decomposition of H2O* to OH* + H* over Ru(0001) in the presence of coadsorbed cyclopentadienyl (Cp) at 1.9 nm⁻², simulation cell of 1.59 nm² in the surface plane by harmonic transition-state theory on rev-vdW-DF2 (remark: this method missed its lab check on clean surfaces' barriers; any barrier to entering the layer is left out) -> log10(s_r) at 300 °C, with s_r the reactive sticking coefficient without blocking by the layer -2.9